LAK + Landauer transport predicts that W substituting for Sc at the Σ3 (112)[1-10] symmetric tilt grain boundary in L12 Al3Sc (0.61 solute atoms per nm²) (remark: the same calculation in r2SCAN missed its lab check on pure metals' clean boundaries; may not be converged) has a solute contribution to the specific grain boundary resistance of 0.12 fΩ m², an ASR (area-specific resistance) of 1.90 fΩ m², an electron reflection coefficient R (mean) of 51.5 % and a Landauer–Büttiker conductance per unit area of 0.2719 ×10¹⁵ S/m².